According to r²SCAN+rVV10, Fm-3m NaI(110) on F-43m GaP(110) has a W$_{sep}$ of 0.25 J m-2, a shortest distance across the interface of 2.77 Å and an interface dipole of -0.40 eV. At the r²SCAN+rVV10 with HSE06 band edges level, sulvanite-type Cu$_{3}$VSe$_{4}$ (100)/cubic BeSe (100) shows a VBO (Cu$_{3}$VSe$_{4}$ relative to BeSe) of -0.29 eV and a CBO (Cu$_{3}$VSe$_{4}$ relative to BeSe) of -1.93 eV.